DFT results

Q: What does r²SCAN give for Li7PaO6 (space group #1)?
A: The field gradient Vzz (Pa) is 25.9 ×10²¹ V/m² and the field gradient's asymmetry (Pa) is 0.63.

Task: estimate the r²SCAN result for SrSnV2O8 (space group #164).
Answer: field gradient Vzz (V) -0.006 ×10²¹ V/m², field gradient's asymmetry (V) 0.00, quadrupole coupling size (V) 0.0077 MHz and highest NQR line (V) 0.0017 MHz

Task: estimate the r²SCAN result for Y3Zn9Sn2 (space group Immm).
Answer: field gradient Vzz (Sn) 10.9 ×10²¹ V/m² and field gradient's asymmetry (Sn) 0.23

Q: What does r2SCAN+rVV10 give for AgIn5Te8 (space group F-43m)?
A: The field gradient Vzz (Ag) is 0.00 ×10²¹ V/m².

Task: estimate the r²SCAN result for LaPd4Ga2Al (space group R-3m).
Answer: field gradient Vzz (La) -7.61 ×10²¹ V/m², field gradient's asymmetry (La) 0.00, quadrupole coupling size (La) 37.9 MHz, highest NQR line (La) 8.13 MHz, field gradient Vzz (Ga) 4.89 ×10²¹ V/m² and field gradient's asymmetry (Ga) 0.00

Q: What does r2SCAN+U give for Na2Li2NiTeO6 (space group #5)?
A: The field gradient Vzz (Ni) is 3.09 ×10²¹ V/m², the field gradient's asymmetry (Ni) is 0.15, the quadrupole coupling size (Ni) is 12.1 MHz, the highest NQR line (Ni) is 6.08 MHz, the field gradient Vzz (Te) is 0.93 ×10²¹ V/m² and the field gradient's asymmetry (Te) is 0.87.

Q: What does r²SCAN give for Cu3Bi (space group #221)?
A: The field gradient Vzz (Cu) is -1.44 ×10²¹ V/m², the field gradient's asymmetry (Cu) is 0.00, the quadrupole coupling size (Cu) is 7.64 MHz, the highest NQR line (Cu) is 3.82 MHz and the field gradient Vzz (Bi) is 0.00 ×10²¹ V/m².

Task: estimate the r²SCAN result for Zn2AsCl (space group #122).
Answer: field gradient Vzz (Zn) -13.2 ×10²¹ V/m², field gradient's asymmetry (Zn) 0.26, quadrupole coupling size (Zn) 38.9 MHz, highest NQR line (Zn) 11.5 MHz, field gradient Vzz (As) -0.25 ×10²¹ V/m² and field gradient's asymmetry (As) 0.00

Q: What does r²SCAN give for Ca3BCNBr2 (space group #62)?
A: The field gradient Vzz (B) is -3.42 ×10²¹ V/m², the field gradient's asymmetry (B) is 0.00, the quadrupole coupling size (B) is 3.36 MHz, the highest NQR line (B) is 1.68 MHz, the field gradient Vzz (C) is -0.94 ×10²¹ V/m² and the field gradient's asymmetry (C) is 0.16.

Task: estimate the r2SCAN+U result for CaCoAs2O7 (space group #14).
Answer: field gradient Vzz (Ca) 2.77 ×10²¹ V/m², field gradient's asymmetry (Ca) 0.47, quadrupole coupling size (Ca) 2.74 MHz, highest NQR line (Ca) 0.573 MHz, field gradient Vzz (Co) 7.56 ×10²¹ V/m² and field gradient's asymmetry (Co) 0.96

Q: What does r²SCAN give for GdPdP (space group #194)?
A: The field gradient Vzz (Gd) is -0.91 ×10²¹ V/m², the field gradient's asymmetry (Gd) is 0.00, the quadrupole coupling size (Gd) is 28.0 MHz, the highest NQR line (Gd) is 14.0 MHz, the field gradient Vzz (P) is -2.72 ×10²¹ V/m² and the field gradient's asymmetry (P) is 0.00.

Task: estimate the r2SCAN+U+rVV10 result for CoCl3F4 (space group P-1).
Answer: field gradient Vzz (Co) 17.8 ×10²¹ V/m², field gradient's asymmetry (Co) 0.10, quadrupole coupling size (Co) 181 MHz and highest NQR line (Co) 38.8 MHz

Task: estimate the r²SCAN result for BaMg9Ag3 (space group C2/m).
Answer: field gradient Vzz (Ba) 4.25 ×10²¹ V/m², field gradient's asymmetry (Ba) 0.03, quadrupole coupling size (Ba) 24.2 MHz and highest NQR line (Ba) 12.1 MHz

Task: estimate the r²SCAN result for ScSeS (space group P21).
Answer: field gradient Vzz (Sc) 1.62 ×10²¹ V/m², field gradient's asymmetry (Sc) 0.66, quadrupole coupling size (Sc) 8.62 MHz, highest NQR line (Sc) 1.76 MHz, field gradient Vzz (Se) 46.1 ×10²¹ V/m² and field gradient's asymmetry (Se) 0.14

Task: estimate the r²SCAN result for NdCuSb2 (space group #129).
Answer: field gradient Vzz (Cu) -0.04 ×10²¹ V/m², field gradient's asymmetry (Cu) 0.00, quadrupole coupling size (Cu) 0.223 MHz and highest NQR line (Cu) 0.111 MHz

Q: What does r²SCAN give for ordered Zr0.5Ti1.5Mn (space group #123)?
A: The field gradient Vzz (Zr) is -7.12 ×10²¹ V/m², the field gradient's asymmetry (Zr) is 0.00, the quadrupole coupling size (Zr) is 30.3 MHz, the highest NQR line (Zr) is 9.09 MHz, the field gradient Vzz (Mn) is 1.70 ×10²¹ V/m² and the field gradient's asymmetry (Mn) is 0.00.